DFT results

Calculations on B₄NP₂As [Cm, no. 8] with MACE-MPA-0 (machine-learned potential) yield a VRH shear modulus G of 100.2 GPa, a Hill-averaged Young's modulus of 252.5 GPa, a polycrystalline Poisson's ratio ν (Hill average) of 0.259, a hardness (Vickers, empirical estimate) of 15.14 GPa, a vL (polycrystal) of 9.099 km/s and an aggregate shear-wave velocity VS of 5.186 km/s.